Calculated properties

Task: estimate the PBE result for orthorhombic ordered TaAs0.5P0.5 in Imm2 (+4.5% uniaxial strain along [010]).
Answer: a-axis length 3.328 Å, b-axis length 3.572 Å, lattice parameter c 11.41 Å, volumetric mass density 11.46 g/cm³, ⟨dNN⟩ 2.566 Å and shortest center-to-vertex distance in the As coordination polyhedron 2.631 Å

Task: estimate the r2SCAN+D4 result for a sheet of HAlO2 (-1.2% uniaxial strain in its plane, at right angles to a shortest lattice vector).
Answer: calculated Eg 5.0 eV

Q: What does SevenNet-l3i5 (machine-learned potential) give for orthorhombic lead zirconium titanium oxide Pb3ZrTi2O9 in Pmm2?
A: The formation energy from the elements is -2.4 eV/atom.

Task: estimate the PBE0 result for orthorhombic indium gallium nitride InGa2N3 in C222.
Answer: calculated Eg 2.6 eV

Q: What does PBEsol give for orthorhombic barium zirconium titanium oxide Ba2ZrTiO6 in Pmm2 (-0.8% uniaxial strain along [100])?
A: The E_strain is 0.818 meV/atom and the axial stress under uniaxial loading (tensile positive) is -2.185 GPa.

Task: estimate the PET-OMat-S (machine-learned potential) result for tetragonal GeHf5N8 in I-4 (remark: without LO-TO splitting).
Answer: highest-frequency Γ mode without LO–TO splitting 793 cm^-1

Q: What does rev-vdW-DF2 give for Mo2SeTe3 in P3m1 (-1% uniaxial strain along [0001])?
A: The average transverse strain is 0.080 %.

Task: estimate the PBE result for orthorhombic Al3B5C in Amm2 (on the lattice of Mg3B5C).
Answer: ⟨dNN⟩ 1.954 Å and average nearest-neighbor distance at the 12-coordinate Al site 2.476 Å